Relaxed structures from a DFT study of interstitial Na at the Zn core of the 30° Shockley partial in ZnTe (F-43m)

They can include metastable forms and reference structures, such as a clean host or a free molecule. Learned potentials proposed many of the starting structures, and made any amorphous part.

The defect in the dipole's cell (NaTe288Zn288, charge -1), relaxed in r2SCAN:
577
Lattice="23.1802 -21.2111 1.0321 21.8721 21.2111 -1.1864 0 0 17.2967" pbc="T T T"
Te 11.876 10.111 -0.566
Zn 29.393 11.07 -0.53
Te 29.391 13.693 -0.49
Te 16.929 6.581 -0.391
Te 24.458 6.613 -0.359
Zn 19.424 7.466 -0.356
Zn 26.938 7.517 -0.429
Te 19.411 10.12 -0.381
Te 26.911 10.154 -0.437
Zn 14.384 10.985 -0.449
Zn 21.908 11.013 -0.379
Te 14.414 13.652 -0.434
Zn 16.926 14.524 -0.355
Zn 24.421 14.562 -0.383
Zn 24.527 3.969 -0.282
Te 21.922 13.661 -0.348
Te 24.46 17.205 -0.305
Zn 19.504 18.085 -0.25
Zn 22.232 0.432 -0.079
Zn 14.734 0.34 -0.002
Zn 19.899 -3.1 0.106
Zn 27.424 -3.097 0.134
Te 17.427 -3.987 0.17
Te 32.596 -3.874 0.244
Zn 33.224 0.775 0.312
Te 15.009 -7.517 0.355
Zn 32.569 -6.559 0.36
Zn 12.474 -3.083 0.355
Zn 10.017 -6.63 0.591
Te 10.001 -4.025 0.645
Zn 35.155 -3.103 0.681
Te 40.17 -4.031 0.763
Zn 5.091 -3.091 0.813
Te 42.841 -0.468 0.92
Te 5.182 -0.443 0.934
Zn 40.381 0.44 0.972
Zn 2.737 0.456 1.036
Te 35.502 -0.477 1.11
Te 40.541 3.087 1.187
Zn 5.516 3.972 1.282
Zn 35.662 4.084 1.317
Te 35.683 6.701 1.405
Te 33.17 3.291 1.495
Zn 8.107 7.467 1.484
Te 10.687 2.97 1.566
Zn 30.658 7.582 1.601
Te 30.65 10.204 1.62
Zn 13.169 3.895 1.718
Te 13.15 6.569 1.672
Te 28.2 6.634 1.726
Te 15.649 10.112 1.724
Zn 25.656 11.036 1.732
Zn 28.154 14.583 1.686
Zn 28.263 3.992 1.759
Te 20.7 6.602 1.815
Zn 15.651 7.449 1.756
Zn 23.189 7.492 1.797
Te 23.165 10.137 1.78
Zn 18.151 10.993 1.778
Te 18.175 13.649 1.807
Te 25.66 13.676 1.767
Zn 20.679 14.542 1.821
Te 18.284 3.067 1.874
Te 25.799 3.084 1.886
Zn 20.766 3.952 1.892
Te 20.732 17.192 1.902
Zn 23.238 18.102 1.872
Te 31.093 -0.375 1.98
Zn 11.168 0.297 1.981
Te 23.504 -0.455 2.099
Zn 18.498 0.425 2.093
Zn 25.97 0.442 2.064
Te 16.05 -0.476 2.166
Te 26.153 -18.105 2.29
Zn 21.174 -17.218 2.32
Te 21.174 -3.982 2.276
Te 28.747 -3.955 2.317
Zn 16.167 -3.11 2.337
Zn 23.658 -3.1 2.258
Zn 31.235 -3.016 2.323
Te 21.249 -14.572 2.395
Te 28.754 -14.577 2.407
Zn 23.757 -13.684 2.377
Te 23.778 -11.032 2.398
Zn 26.284 -10.153 2.416
Zn 18.783 -10.144 2.435
Te 18.752 -7.507 2.413
Te 26.277 -7.496 2.377
Zn 21.24 -6.625 2.363
Zn 28.784 -6.619 2.423
Zn 16.305 -13.652 2.478
Te 31.302 -11.067 2.505
Te 16.291 -11.024 2.515
Te 33.822 -7.5 2.549
Zn 13.756 -6.65 2.533
Te 13.716 -4.034 2.485
Zn 33.807 -10.184 2.607
Zn 11.28 -10.147 2.68
Te 11.267 -7.529 2.726
Zn 36.347 -6.684 2.762
Te 36.407 -4.02 2.849
Zn 8.807 -3.102 2.85
Zn 38.941 -3.159 2.941
Te 6.304 -3.999 2.95
Te 8.859 -0.478 3.086
Zn 44.083 0.449 3.096
Zn 6.439 0.479 3.089
Te 1.487 -0.453 3.187
Te 39.209 -0.501 3.17
Zn 36.813 0.46 3.22
Na 33.61 0.912 3.284
Te 6.775 3.108 3.448
Zn 39.35 4.002 3.369
Te 36.84 3.107 3.476
Zn 9.366 3.918 3.64
Zn 34.433 7.569 3.582
Zn 31.911 4.115 3.68
Te 9.352 6.588 3.671
Te 31.931 6.722 3.752
Zn 11.872 7.438 3.815
Te 11.879 10.121 3.76
Zn 29.39 11.073 3.791
Te 29.389 13.695 3.834
Te 14.505 3.046 3.935
Te 29.51 3.111 3.948
Te 16.931 6.59 3.936
Zn 26.934 7.515 3.887
Te 19.411 10.123 3.944
Te 26.91 10.153 3.884
Zn 14.389 10.981 3.881
Zn 21.908 11.015 3.944
Te 14.419 13.646 3.899
Zn 24.42 14.564 3.94
Zn 16.992 3.935 4.017
Zn 24.524 3.973 4.03
Te 24.454 6.616 3.961
Zn 19.426 7.471 3.969
Te 21.922 13.662 3.976
Zn 16.931 14.517 3.976
Te 24.46 17.207 4.017
Zn 29.721 0.472 4.077
Te 22.051 3.077 4.067
Zn 19.511 18.081 4.082
Te 27.267 -0.451 4.241
Zn 22.235 0.435 4.239
Te 12.353 -0.502 4.31
Te 19.774 -0.46 4.266
Zn 14.785 0.419 4.315
Te 24.946 -3.975 4.436
Zn 19.906 -3.102 4.429
Zn 27.443 -3.101 4.45
Te 22.402 -18.112 4.473
Zn 24.922 -17.217 4.46
Te 24.998 -14.565 4.536
Te 22.505 -7.504 4.529
Zn 25.003 -6.626 4.527
Te 17.436 -3.995 4.498
Te 17.519 -14.57 4.631
Zn 20.019 -13.681 4.567
Zn 27.519 -13.694 4.571
Te 20.027 -11.036 4.592
Te 27.541 -11.032 4.585
Zn 22.525 -10.152 4.56
Te 30.062 -7.496 4.605
Zn 17.493 -6.63 4.578
Te 32.576 -3.898 4.572
Zn 12.455 -3.111 4.636
Zn 15.038 -10.154 4.69
Zn 30.059 -10.174 4.66
Te 15.013 -7.529 4.684
Zn 32.568 -6.592 4.685
Te 12.539 -11.02 4.824
Zn 10.02 -6.647 4.91
Te 10.002 -4.035 4.982
Zn 35.119 -3.188 5.007
Te 40.176 -4.037 5.101
Zn 5.092 -3.091 5.131
Te 5.189 -0.444 5.243
Te 42.86 -0.473 5.264
Zn 40.413 0.449 5.349
Te 35.415 -0.488 5.405
Zn 10.044 0.299 5.407
Zn 2.744 0.458 5.356
Te 40.553 3.094 5.523
Zn 5.532 3.968 5.622
Zn 35.697 4.079 5.674
Te 35.673 6.691 5.732
Te 10.584 2.963 5.808
Zn 8.116 7.448 5.843
Te 33.187 3.238 5.901
Zn 30.653 7.583 5.917
Te 30.649 10.202 5.937
Te 13.125 6.517 5.997
Te 28.193 6.64 6.048
Zn 28.144 14.579 6.012
Zn 13.133 3.813 6.052
Zn 28.237 4.005 6.099
Te 20.7 6.602 6.137
Zn 15.626 7.423 6.085
Zn 23.187 7.492 6.12
Te 15.641 10.093 6.053
Te 23.163 10.136 6.103
Zn 18.144 10.981 6.106
Zn 25.652 11.033 6.053
Te 18.175 13.639 6.137
Te 25.654 13.67 6.09
Zn 20.679 14.537 6.148
Zn 33.24 0.675 6.226
Te 18.289 3.067 6.2
Te 25.784 3.084 6.203
Zn 20.768 3.954 6.213
Te 20.737 17.188 6.232
Zn 23.245 18.1 6.2
Te 23.507 -0.455 6.412
Te 30.963 -0.456 6.396
Zn 18.496 0.423 6.404
Zn 25.974 0.445 6.372
Te 16.05 -0.471 6.479
Te 26.162 -18.105 6.615
Zn 21.187 -17.214 6.648
Te 21.177 -3.982 6.601
Te 28.738 -3.969 6.649
Zn 16.153 -3.11 6.646
Zn 23.661 -3.101 6.581
Te 21.252 -14.569 6.721
Te 28.759 -14.581 6.738
Zn 23.759 -13.682 6.701
Te 23.777 -11.031 6.722
Zn 26.283 -10.155 6.739
Te 18.752 -7.509 6.739
Te 26.273 -7.499 6.701
Zn 21.241 -6.626 6.687
Zn 28.78 -6.634 6.749
Zn 31.256 -3.128 6.706
Zn 16.305 -13.661 6.809
Te 31.303 -11.079 6.841
Te 16.289 -11.033 6.842
Zn 18.782 -10.147 6.761
Zn 13.752 -6.635 6.846
Te 13.699 -4.019 6.8
Zn 33.806 -10.189 6.935
Te 33.821 -7.507 6.878
Zn 11.28 -10.145 7.003
Te 11.266 -7.527 7.052
Zn 36.344 -6.687 7.088
Te 36.398 -4.017 7.177
Zn 8.768 -3.065 7.154
Te 6.287 -4.009 7.274
Zn 38.933 -3.145 7.263
Zn 6.481 0.391 7.411
Zn 44.098 0.448 7.436
Te 1.503 -0.455 7.515
Te 8.873 -0.511 7.545
Te 39.117 -0.479 7.476
Zn 36.708 0.518 7.594
Zn 39.364 4.012 7.706
Te 6.761 3.055 7.784
Te 36.855 3.137 7.823
Zn 34.427 7.568 7.918
Zn 9.353 3.786 7.986
Te 9.361 6.507 8.012
Zn 31.871 4.124 8.081
Te 31.92 6.727 8.063
Zn 11.861 7.424 8.133
Te 11.876 10.109 8.082
Zn 29.388 11.073 8.111
Zn 26.926 7.522 8.213
Te 26.907 10.157 8.206
Zn 14.383 10.982 8.204
Te 14.413 13.651 8.225
Te 29.389 13.695 8.154
Te 14.49 3.006 8.263
Te 29.477 3.111 8.277
Zn 16.967 3.92 8.333
Te 16.928 6.579 8.258
Te 24.45 6.616 8.283
Zn 19.423 7.464 8.293
Te 19.412 10.117 8.27
Zn 21.908 11.01 8.27
Te 21.924 13.658 8.302
Zn 16.926 14.525 8.297
Zn 24.422 14.561 8.266
Te 24.464 17.203 8.345
Te 22.043 3.075 8.389
Zn 24.512 3.974 8.355
Zn 19.504 18.084 8.402
Te 12.337 -0.556 8.506
Zn 22.218 0.432 8.548
Zn 29.65 0.485 8.521
Te 19.757 -0.461 8.585
Te 27.217 -0.46 8.564
Zn 14.733 0.339 8.646
Zn 19.896 -3.103 8.749
Te 22.406 -18.112 8.802
Zn 24.925 -17.218 8.782
Te 17.424 -3.99 8.816
Te 24.938 -3.981 8.762
Zn 27.434 -3.11 8.787
Te 24.996 -14.565 8.86
Zn 20.022 -13.678 8.894
Zn 27.513 -13.692 8.893
Te 20.027 -11.035 8.918
Te 27.538 -11.031 8.908
Zn 22.525 -10.153 8.885
Te 22.503 -7.506 8.854
Te 30.058 -7.494 8.933
Zn 17.486 -6.626 8.901
Zn 25 -6.632 8.855
Te 32.585 -3.921 8.926
Te 17.521 -14.564 8.961
Zn 30.053 -10.166 8.981
Zn 15.034 -10.149 9.014
Te 15.006 -7.523 9.002
Zn 32.57 -6.612 9.021
Zn 12.473 -3.084 9.003
Te 12.536 -11.022 9.146
Zn 10.016 -6.631 9.238
Te 10 -4.026 9.292
Zn 35.122 -3.14 9.333
Te 40.166 -4.028 9.421
Zn 5.093 -3.09 9.462
Te 42.824 -0.468 9.576
Te 5.188 -0.443 9.585
Te 35.353 -0.455 9.678
Zn 40.361 0.443 9.661
Zn 2.745 0.457 9.691
Te 40.551 3.089 9.854
Zn 5.518 3.971 9.931
Zn 35.681 4.089 10.018
Te 35.669 6.702 10.066
Zn 8.108 7.464 10.133
Zn 33.144 0.736 10.225
Te 10.688 2.97 10.215
Te 33.166 3.293 10.219
Zn 30.647 7.59 10.241
Te 13.151 6.569 10.321
Te 30.646 10.208 10.256
Zn 28.154 14.584 10.333
Zn 13.171 3.895 10.367
Zn 28.214 4.016 10.439
Te 28.185 6.648 10.369
Zn 15.652 7.448 10.407
Zn 23.188 7.49 10.448
Te 15.65 10.112 10.375
Te 23.165 10.135 10.429
Zn 18.152 10.993 10.428
Zn 25.656 11.035 10.38
Te 25.661 13.675 10.416
Te 18.284 3.065 10.522
Te 25.765 3.084 10.524
Zn 20.766 3.95 10.541
Te 20.7 6.599 10.463
Te 18.177 13.648 10.456
Zn 20.68 14.541 10.47
Zn 23.24 18.101 10.521
Zn 11.171 0.297 10.631
Te 20.734 17.191 10.55
Te 23.466 -0.463 10.727
Te 30.935 -0.453 10.694
Zn 18.497 0.423 10.739
Zn 25.917 0.444 10.69
Te 16.049 -0.477 10.813
Te 26.156 -18.105 10.941
Te 21.166 -3.987 10.921
Zn 23.648 -3.106 10.904
Zn 21.184 -17.217 10.976
Te 21.25 -14.571 11.047
Zn 23.757 -13.685 11.027
Te 23.775 -11.034 11.048
Te 26.27 -7.503 11.028
Zn 21.235 -6.63 11.011
Te 28.73 -3.971 10.981
Zn 16.166 -3.112 10.984
Zn 31.244 -3.122 11.042
Te 28.755 -14.579 11.056
Zn 16.299 -13.656 11.139
Zn 26.282 -10.159 11.066
Zn 18.778 -10.147 11.085
Te 18.747 -7.51 11.06
Zn 28.777 -6.636 11.083
Te 13.715 -4.035 11.132
Te 31.302 -11.071 11.154
Te 16.285 -11.028 11.165
Te 33.824 -7.513 11.209
Zn 13.755 -6.652 11.18
Zn 33.809 -10.194 11.26
Zn 11.279 -10.149 11.328
Te 11.266 -7.531 11.371
Zn 36.339 -6.661 11.412
Te 36.385 -3.992 11.505
Zn 8.809 -3.102 11.498
Te 6.306 -3.999 11.599
Zn 38.92 -3.129 11.585
Te 8.863 -0.478 11.735
Zn 44.082 0.448 11.744
Zn 6.444 0.48 11.74
Te 1.486 -0.455 11.834
Te 39.071 -0.468 11.792
Zn 36.616 0.477 11.939
Zn 39.328 4.001 12.028
Te 6.777 3.108 12.097
Te 36.829 3.117 12.152
Zn 9.367 3.918 12.29
Te 9.353 6.588 12.32
Zn 34.414 7.571 12.254
Zn 31.87 4.136 12.408
Te 31.905 6.745 12.383
Te 11.881 10.12 12.413
Zn 29.389 11.077 12.435
Zn 11.873 7.438 12.465
Zn 26.931 7.518 12.546
Te 26.909 10.156 12.533
Zn 14.387 10.992 12.528
Te 14.415 13.658 12.543
Te 29.389 13.699 12.48
Te 14.508 3.046 12.585
Te 29.463 3.123 12.587
Te 16.933 6.589 12.586
Te 24.453 6.613 12.611
Zn 19.429 7.47 12.621
Te 19.414 10.122 12.593
Zn 21.91 11.013 12.595
Te 21.924 13.661 12.625
Zn 16.927 14.531 12.618
Zn 24.422 14.563 12.589
Te 22.046 3.074 12.718
Zn 16.995 3.933 12.667
Zn 24.518 3.97 12.691
Te 24.462 17.205 12.665
Zn 19.503 18.086 12.722
Zn 29.586 0.493 12.786
Te 19.768 -0.462 12.914
Te 27.159 -0.462 12.86
Zn 22.229 0.432 12.889
Te 12.356 -0.501 12.959
Zn 14.79 0.419 12.966
Te 22.406 -18.114 13.127
Zn 24.924 -17.218 13.111
Te 17.433 -3.997 13.146
Te 24.923 -3.987 13.084
Zn 19.903 -3.104 13.078
Zn 27.415 -3.104 13.112
Te 24.998 -14.566 13.185
Zn 20.012 -13.682 13.217
Zn 27.519 -13.697 13.22
Te 20.021 -11.038 13.242
Te 27.54 -11.036 13.234
Zn 22.519 -10.157 13.209
Te 22.495 -7.51 13.177
Zn 17.49 -6.631 13.227
Zn 24.991 -6.636 13.178
Te 32.593 -3.911 13.245
Te 17.513 -14.57 13.285
Zn 15.033 -10.154 13.343
Zn 30.058 -10.177 13.31
Te 15.011 -7.529 13.333
Te 30.06 -7.502 13.259
Zn 32.567 -6.591 13.343
Zn 12.457 -3.11 13.285
Te 12.534 -11.017 13.474
Zn 10.022 -6.647 13.557
Te 10.004 -4.035 13.63
Te 40.168 -4.025 13.735
Zn 35.131 -3.046 13.668
Zn 5.093 -3.092 13.781
Te 42.828 -0.468 13.889
Te 5.19 -0.445 13.891
Te 35.251 -0.405 14.026
Zn 40.366 0.44 13.953
Zn 2.745 0.457 14.002
Zn 10.047 0.298 14.057
Te 40.543 3.087 14.168
Zn 5.533 3.968 14.271
Zn 35.611 4.069 14.338
Te 35.665 6.691 14.388
Te 10.586 2.963 14.458
Te 33.132 3.248 14.487
Zn 8.117 7.45 14.491
Te 13.126 6.518 14.647
Zn 30.648 7.602 14.564
Te 30.646 10.219 14.582
Zn 13.135 3.813 14.701
Te 28.194 6.64 14.699
Zn 15.627 7.426 14.732
Te 15.641 10.097 14.697
Zn 25.656 11.032 14.706
Te 25.655 13.669 14.74
Zn 28.146 14.576 14.662
Zn 28.241 3.998 14.778
Te 20.705 6.6 14.789
Zn 23.192 7.489 14.775
Te 23.166 10.134 14.754
Zn 18.144 10.986 14.752
Te 18.173 13.644 14.778
Zn 20.677 14.54 14.793
Zn 23.241 18.101 14.844
Te 30.819 -0.476 14.897
Te 18.293 3.066 14.852
Te 25.783 3.081 14.859
Zn 20.774 3.952 14.87
Te 20.732 17.191 14.872
Zn 25.955 0.439 15.04
Te 16.055 -0.469 15.131
Te 23.49 -0.459 15.068
Zn 18.504 0.422 15.06
Zn 23.652 -3.103 15.233
Te 26.164 -18.106 15.264
Zn 21.172 -17.219 15.295
Zn 23.753 -13.688 15.349
Te 26.261 -7.511 15.35
Zn 21.237 -6.628 15.337
Te 21.169 -3.985 15.25
Te 28.707 -3.99 15.296
Zn 16.156 -3.109 15.296
Zn 31.201 -3.079 15.316
Zn 33.122 0.715 15.268
Te 21.247 -14.573 15.368
Te 28.76 -14.581 15.387
Te 23.771 -11.037 15.37
Zn 26.276 -10.164 15.388
Zn 18.778 -10.148 15.411
Te 18.749 -7.51 15.388
Zn 28.764 -6.642 15.399
Te 13.701 -4.016 15.449
Zn 16.289 -13.662 15.462
Te 31.305 -11.078 15.49
Te 16.286 -11.031 15.492
Te 33.824 -7.501 15.531
Zn 13.753 -6.631 15.495
Zn 33.806 -10.181 15.586
Zn 11.279 -10.139 15.654
Te 11.267 -7.521 15.701
Zn 36.342 -6.657 15.729
Te 36.402 -3.995 15.811
Zn 8.768 -3.065 15.802
Te 6.288 -4.011 15.923
Zn 38.933 -3.129 15.904
Te 39.128 -0.477 16.101
Zn 6.48 0.391 16.06
Zn 44.085 0.447 16.06
Te 1.494 -0.454 16.154
Te 8.873 -0.512 16.194
Zn 36.657 0.409 16.166
Zn 39.305 3.988 16.339
Te 6.762 3.055 16.433
Te 36.821 3.077 16.445
Zn 9.352 3.787 16.634
Zn 31.916 4.166 16.635
Zn 34.421 7.579 16.564
Te 9.361 6.508 16.661
Te 31.911 6.769 16.71
Zn 11.861 7.427 16.782
Te 14.491 3.007 16.912
Te 29.523 3.096 16.912
Te 22.053 3.075 17.047
Zn 16.968 3.921 16.982
Zn 29.689 0.435 17.095
Te 12.338 -0.555 17.154
Te 19.768 -0.458 17.243
Te 27.221 -0.453 17.221
Te 22.402 -18.114 17.445
Zn 24.921 -17.218 17.429
Te 24.932 -3.983 17.41
Te 24.996 -14.565 17.507
Zn 20.011 -13.686 17.539
Zn 27.513 -13.689 17.541
Zn 22.521 -10.157 17.533
Te 22.5 -7.509 17.503
Zn 24.996 -6.632 17.503
Te 17.514 -14.579 17.603
Te 20.024 -11.041 17.565
Te 27.54 -11.028 17.556
Zn 30.056 -10.156 17.628
Te 30.065 -7.485 17.576
Zn 17.489 -6.622 17.551
Zn 15.036 -10.143 17.662
Te 12.54 -11.01 17.796
